Computed values

* hydroxylated monoclinic HfO2(-111) surface with 2.3 terminal and 2.3 bridging OH groups per nm², reaction O-H* + HfCl4 → O-HfCl3* + HCl at a full inhibitor layer of (dimethylamino)trimethylsilane (bound by SiMe3(NMe2) + H* → SiC3H9* + C2H7N; 3.1 per nm²), 1.31 nm² surface unit cell, gas-phase pressure of 10 Pa: transition-state theory on r2SCAN+rVV10 (remark: not checked against measurements; a higher saddle may lie on the way; an unconfirmed saddle; other bonds change too; with estimated vibrations) log10 of the net rate per site in s⁻¹, ignoring competing reactions (150 °C) -31.7, log10 of the net rate per site in s⁻¹, ignoring competing reactions (250 °C) -25.9, log10 of the net rate per site in s⁻¹, ignoring competing reactions (350 °C) -22.0
* bare TiN(100) surface, reaction Hf(OtBu)4 → C16H35HfO4* + H* (by C-H scission, with the H going to the surface's N; Hf(OtBu)4 = tetrakis(tert-butoxo)hafnium), 1.78 nm² surface unit cell, gas-phase pressure of 10 Pa: transition-state theory on rev-vdW-DF2//r2SCAN+rVV10 (remark: this method missed its lab check on sticking probabilities; the product can fall back, so it assumes a further step that takes 1 s; the product is barely a minimum) log10 of the net rate per site in s⁻¹, ignoring competing reactions (150 °C) -15.4, log10 of the net rate per site in s⁻¹, ignoring competing reactions (250 °C) -12.5, log10 of the net rate per site in s⁻¹, ignoring competing reactions (350 °C) -10.6, log10 of the net rate per site in s⁻¹, ignoring competing reactions (450 °C) -10.5
* clean (0001) surface of ruthenium, reaction [C2H5S]* + Hf(NMe2)4 → NMe2* + [C2H5S]Hf(NMe2)3 (Hf(NMe2)4 = tetrakis(dimethylamido)hafnium) at a full inhibitor layer of diethyl disulfide (bound by Et2S2 → 2 C2H5S*; 2.5 per nm²), 1.57 nm² surface unit cell, gas-phase pressure of 10 Pa: transition-state theory on r2SCAN+rVV10 (remark: not checked against measurements; from a constrained structure, not a true saddle; the separated products may be too high; with estimated vibrations) log10 of the net rate per site in s⁻¹, ignoring competing reactions (150 °C) -20.4, log10 of the net rate per site in s⁻¹, ignoring competing reactions (250 °C) -16.6, log10 of the net rate per site in s⁻¹, ignoring competing reactions (350 °C) -14.9
* amorphous SiO2 with 4.1 OH per nm², reaction C4H11O2Si* + H2 → C4H12O2Si + H* at a full inhibitor layer of butyltrihydroxysilane (bound by Si(nBu)(OH)3 + H* → SiC4H11O2* + H2O; 2.8 per nm²), 1.45 nm² cell, gas at 10 Pa: transition-state theory on optB88-vdW//r2SCAN+rVV10 (remark: r2SCAN+rVV10 missed its lab check on layers' densities and losses; one patch of a glass that a learned potential made; the slab has a lower form) log10 of the net rate per site in s⁻¹, ignoring competing reactions (150 °C) -28.1, log10 of the net rate per site in s⁻¹, ignoring competing reactions (250 °C) -22.2, log10 of the net rate per site in s⁻¹, ignoring competing reactions (350 °C) -18.2, log10 of the net rate per site in s⁻¹, ignoring competing reactions (450 °C) -15.3
* clean (110) surface of tungsten, reaction C6H5S* + H2O → PhSH + OH* at a full inhibitor layer of benzenethiol (bound by PhSH → C6H5S* + ½ H2; 2.0 per nm²), 1.48 nm² surface unit cell, gas-phase pressure of 10 Pa: transition-state theory on rev-vdW-DF2//r2SCAN+rVV10 (remark: r2SCAN+rVV10 missed its lab check on layers' densities and losses; the loss may only thin the layer) log10 of the net rate per site in s⁻¹, ignoring competing reactions (150 °C) -31.6, log10 of the net rate per site in s⁻¹, ignoring competing reactions (250 °C) -24.0, log10 of the net rate per site in s⁻¹, ignoring competing reactions (350 °C) -18.9, log10 of the net rate per site in s⁻¹, ignoring competing reactions (450 °C) -15.2
* clean (111) surface of copper, reaction [C7H7N]H* + Ru(EtCp)2 → [C7H7N]Ru(EtCp)* + EtCpH (Ru(EtCp)2 = bis(ethylcyclopentadienyl)ruthenium) at a full inhibitor layer of p-toluidine (bound by toluidine → C7H8N* + ½ H2; 4.0 per nm²), less one molecule per cell,, 1.48 nm² surface unit cell, gas-phase pressure of 10 Pa: transition-state theory on r2SCAN+rVV10 (remark: not checked against measurements; a lower path may exist; a spectator ligand has slipped on or left its metal; with estimated vibrations) log10 of the net rate per site in s⁻¹, ignoring competing reactions (150 °C) -19.1, log10 of the net rate per site in s⁻¹, ignoring competing reactions (250 °C) -15.6, log10 of the net rate per site in s⁻¹, ignoring competing reactions (350 °C) -13.1
* amorphous MoO3 with 4.1 OH per nm² (a model of molybdenum's native oxide), carrying the product of O-H* + MoCl5 → O-MoCl4* + HCl (with that O pulled off the surface), reaction MoOCl4* + H2 → MoHOCl3* + HCl, 1.46 nm² surface unit cell, gas-phase pressure of 10 Pa: transition-state theory on HSE06-D3(BJ)//r2SCAN+rVV10 (remark: not checked against measurements; an approximate top, which may be no true saddle; one patch of a glass that a learned potential made; the precursor's own reaction is doubtful; with estimated vibrations) log10 of the net rate per site in s⁻¹, ignoring competing reactions (150 °C) -13.2, log10 of the net rate per site in s⁻¹, ignoring competing reactions (250 °C) -9.9, log10 of the net rate per site in s⁻¹, ignoring competing reactions (350 °C) -7.7, log10 of the net rate per site in s⁻¹, ignoring competing reactions (450 °C) -6.0
* non-crystalline Al2O3 with 7.2 surface OH groups per square nanometer, reaction GaCl3 → GaCl2* + Cl* at a full inhibitor layer of aniline (bound by aniline + OH* → C6H6N* + H2O; 4.5 per nm²), less one molecule per cell,, 1.11 nm² surface unit cell, gas-phase pressure of 10 Pa: transition-state theory on optB88-vdW//r2SCAN+rVV10 (remark: not checked against measurements; from a constrained structure, not a true saddle; one patch of a glass that a learned potential made; the product can fall back, so it assumes a further step that takes 1 s; the slab has a lower form; the top may be a constrained point on the way into the layer; with estimated vibrations) log10 of the net rate per site in s⁻¹, ignoring competing reactions (150 °C) 1.4, log10 of the net rate per site in s⁻¹, ignoring competing reactions (250 °C) -0.7, log10 of the net rate per site in s⁻¹, ignoring competing reactions (350 °C) -2.7